Simulation summary

fluorinated monoclinic HfO2(-111), with 18.3 F per nm², reaction Hf* + 4 F* + 4 H2(g) → Hf vacancy + HfH4(g) + 4 HF(g) at a top Hf atom (originally bonded to 6 F; already out on the surface, 6.3 Å from its lattice site), in a rebuilt form of the surface, 1.31 nm² cell
functional: ωB97M-V//r2SCAN+rVV10
remark: r2SCAN+rVV10 missed its lab check on which materials etch; the last uptake includes an O atom's return to its site; the surface has many rebuilt forms, and lower ones may exist; the surface is metastable, as it has a lower form
overall reaction energy, normalised to the number of atoms removed: 11.60 eV